Calculations on a surface Si atom (bonded to 4 Si; level with the surface's top heavy atom; one of 3 alike) of bare Si(111), with adatoms and rest atoms (2×2) with r²SCAN+rVV10 (remark: the real surface's full reconstruction is left out) yield a minimum Si–Si bond length of 2.40 Å and a d_max(Si–Si) of 2.47 Å.